## Hf2ZrSe4Te2 (C2/m), sheet, 2 layers
PBE+D3(BJ) results
electron work function: 4.97 eV

## aluminum (Al) (Fm-3m), (001)-oriented surface, 8.1 Å film
LDA results
electron work function: 4.45 eV
experiment: work function = 4.41 eV (fcc, (001) face)

## YInN2 (P4/mmm), (110)-oriented surface, 4.8 Å film
PBEsol results
electron work function: 3.64 eV

## HfSnS2Se2, sheet
LDA results
remark: doubtful
electron work function: 6.13 eV

## TiTaSiGe (Pmn2_1), (100)-oriented surface, 5.2 Å film
PBE results
electron work function: 4.40 eV

## Zr2IrAuSn2 (R3m), (11-20)-oriented surface, 11.3 Å film
r2SCAN+D3(BJ)-ATM results
electron work function: 4.29 eV

## Sc2InN3 (C2/m), (100)-oriented surface, 4.8 Å film
PBE results
electron work function: 4.11 eV

## TiPdGe (P-62m), (10-10)-oriented surface, 9.6 Å film
PBEsol results
electron work function: 4.34 eV

## Li4SrN2 (I4_1/amd), (110)-oriented surface, 6.7 Å film
PBEsol results
electron work function: 3.10 eV

## B2 MnRh, (110)-oriented surface, 8.4 Å film
LDA results
electron work function: 5.03 eV

## Ta2NbSi6 (C222), (001)-oriented surface, 19.7 Å film
RPBE results
electron work function: 3.89 eV

## CoFe, (110) film, about 10 Å thick, with Ti for the outermost Fe
PBEsol results
electron work function: 4.32 eV

## PtZnGa8, (010) film, about 12 Å thick (on the ordered crystal's own axes), with Al for the outermost Ga
PW91 results
electron work function: 3.95 eV

## AlZr (P-6m2), (11-20)-oriented surface, 9.2 Å film
optB86b-vdW results
electron work function: 3.30 eV

## CoPdNi (P3m1), (11-20)-oriented surface, 6.6 Å film
r2SCAN results
electron work function: 4.44 eV

## CoNi4 (C2/m), (001)-oriented surface, 10.5 Å film
r2SCAN results
electron work function: 4.57 eV